First-principles data

tetragonal SrAg4 (I4/mmm) by WC (remark: doubtful: it includes the strain energy of another functional's geometry) => energy of formation -0.11 eV per atom
BaCdSn2Se4 (C2/m) by DFT-HSE06 => calculated band gap 1.57 eV